Task: estimate the DFT (r2SCAN) result for MgPbSeS (space group P1).
Answer: hole mass (harmonic mean over directions) 0.740 m_e